Simulation summary

| Formula | Space group | Theory | Theoretical G0W0 band gap without excitonic effects [eV] |
|---|---|---|---|
| RbLi3BeO3 | Cmcm | G0W0@r2SCAN, before the exciton | 7.28 |
| α-quartz-type BO<sub>4</sub>P | - | G0W0@r2SCAN, before the exciton | 11.07 |